Al3PAs2 (P-3m1, trigonal) by PBEsol => ΔEf -0.3 eV atom⁻¹